DFT results

- orthorhombic AuY (Cmcm), relaxed using the r2SCAN functional, a the shortest axis and b the longest: PBEsol + Boltzmann transport with a constant mean free path (remark: the same calculation in r2SCAN missed its lab check; the mean Hall coefficient's sign depends on the scattering that is assumed) ordinary RH (B ∥ a, B → 0, 295 K) -3.18 ×10⁻¹⁰ m³/C, ordinary Hall coefficient for B ∥ b and ωcτ ≪ 1 at 295 K (RH < 0 for electrons) 0.105 ×10⁻¹⁰ m³/C, ordinary Hall coefficient R0 in the low-field limit (T = 295 K, H ∥ c, negative for electrons) 1.94 ×10⁻¹⁰ m³/C, 295 K ordinary Hall coeff. (low field, avg. over directions, − for electrons, + for holes) -0.380 ×10⁻¹⁰ m³/C
- cubic HfSn (P213), DFT-r2SCAN optimised crystal structure: LAK + Boltzmann transport with a constant relaxation time (remark: the same calculation in r2SCAN missed its lab check on Hall coefficients for a constant mean free path; the lattice has imaginary phonons at 295 K in one or more functionals) ordinary low-field Hall coefficient RH at 295 K (negative for electrons) 0.721 ×10⁻¹⁰ m³/C
- cubic AlAu2Hf (Fm-3m), DFT-r2SCAN optimised crystal structure: LAK + Boltzmann transport with a constant relaxation time (remark: the same calculation in r2SCAN missed its lab check on Hall coefficients for a constant mean free path; the lattice has imaginary phonons at 295 K in one or more functionals) ordinary low-field Hall coefficient RH at 295 K (negative for electrons) -3.75 ×10⁻¹⁰ m³/C
- hexagonal AuLaSn (P63mc), DFT-r2SCAN optimised crystal structure: r2SCAN + Boltzmann transport with a constant relaxation time (remark: this method missed its lab check on Hall coefficients for a constant mean free path; its Fermi surface is small, so slight doping could change this greatly) ordinary RH (B ∥ a, B → 0, 295 K) 399 ×10⁻¹⁰ m³/C, ordinary Hall coefficient R0 in the low-field limit (T = 295 K, H ∥ c, negative for electrons) 636 ×10⁻¹⁰ m³/C, 295 K ordinary Hall coeff. (low field, avg. over directions, − for electrons, + for holes) 478 ×10⁻¹⁰ m³/C